Simulation summary

With HSE06 on r2SCAN geometries, we obtain for a Zn atom (with a share of the trapped electrons; neighbours O at 1.96, 1.99 and 2.11 Å; nearest metal Ga at 2.46 Å; 3.58 Å from the defect) at interstitial H (charge -1; as a hydroxyl; nearest metals In at 2.6 Å, Zn at 2.6 Å, Ga at 2.7 Å, In at 2.7 Å and In at 2.7 Å) in InGaZnO4 with an amorphous structure (remark: such values missed their lab check; a learned potential made the glass; metals trap two of the electrons, and in HSE06 such forms are almost never as stable as charge +1) a ⁶⁷Zn NQCC (C_Q) of 18.4 MHz and an asymmetry η_Q of the quadrupole coupling tensor of 0.20.